| compound | space group | theory | B0 [GPa] |
|---|---|---|---|
| Ba4MgO5 | P4/nmm, tetragonal | r2SCAN | 83 |